Within r2SCAN on r2SCAN+rVV10 geometries, intact adsorbed SiH3(NiPr2) on (2×2)-O_hcp/Ru(0001) at θ_O = 0.25 (surface concentration Γ = 0.99 nm⁻²) (remark: at best metastable, as a reacted form is lower) is found to have a work function after adsorption of 4.24 eV.